Simulation summary

[r²SCAN+rVV10] strontium-doped Hf0.5Zr0.5O2 in the polar Pca2_1 phase, Sr on 3.12% of cation sites with compensating V_O on 1.56% of O sites, (111) film, equibiaxial strain -3%, one SQS realization, cell contents Zr16Hf15SrO63: average AIM (Bader) charge of Sr = 1.58 e, average AIM (Bader) charge of Hf = 2.72 e, average AIM (Bader) charge of Zr = 2.68 e, average AIM (Bader) charge of O = -1.35 e
[r²SCAN+rVV10] strontium-doped Hf0.5Zr0.5O2, monoclinic P21/c polymorph, 6.25% cation-site substitution, 3.12% of O sites vacant as compensation, Hf15Zr15Sr2O62 SQS supercell, one configuration, matched to the polar phase's (001) plane at -2% biaxial strain, own lowest-energy orientation: average AIM (Bader) charge of Sr = 1.59 e, average AIM (Bader) charge of Hf = 2.71 e, average AIM (Bader) charge of Zr = 2.66 e, average AIM (Bader) charge of O = -1.35 e
[r²SCAN+rVV10] strontium-doped HfO2 in the polar Pca2_1 phase, Sr on 3.12% of cation sites with compensating V_O on 1.56% of O sites, (001) film, equibiaxial strain -3%, one SQS realization, cell contents Hf31SrO63: average AIM (Bader) charge of Sr = 1.58 e, average AIM (Bader) charge of Hf = 2.72 e, average AIM (Bader) charge of O = -1.36 e
[r²SCAN+rVV10] monoclinic (P21/c) HfO2 with Sr on 6.25% of the cation sites and compensating vacancies on 3.12% of the O sites, clamped to the polar phase's (111) plane at 0% biaxial strain, in its own lowest orientation, one quasi-random Hf30Sr2O62 cell (remark: the monoclinic phase is strongly distorted): average AIM (Bader) charge of Sr = 1.60 e, average AIM (Bader) charge of Hf = 2.72 e, average AIM (Bader) charge of O = -1.37 e
[r²SCAN+rVV10] strontium-doped ZrO2, monoclinic P21/c polymorph, 3.12% cation-site substitution, 1.56% of O sites vacant as compensation, Zr31SrO63 SQS supercell, one configuration, matched to the polar phase's (001) plane at +3% biaxial strain, own lowest-energy orientation: average AIM (Bader) charge of Sr = 1.60 e, average AIM (Bader) charge of Zr = 2.68 e, average AIM (Bader) charge of O = -1.34 e